DFT-HSE06 gives an Al atom (bonded to 3 O at 1.68 to 1.79 Å and 1 H at 1.69 Å; bonded to the added H; 1.2 Å into the amorphous Al2O3 from the interface) at an O vacancy with added H (charge +1; 1.1 Å into the amorphous Al2O3 from the interface) in a stack of a-Al$_{2}$O$_{3}$ on a-SiO$_{2}$ (remark: one small model of the interface) an Al IAO charge (ground state) of 1.28 e.

DFT-HSE06 gives an Al atom (bonded to 4 O at 1.78 to 1.89 Å; 1.9 Å from the defect's centre; 2.9 Å into the amorphous Al2O3 from the interface) at an O vacancy (charge 0; 3.3 Å into the amorphous Al2O3 from the interface) in a stack of a-Al$_{2}$O$_{3}$ on a-In$_{3}$GaZn$_{2}$O$_{8}$ (remark: one small model of the interface) an Al IAO charge (ground state) of 1.09 e.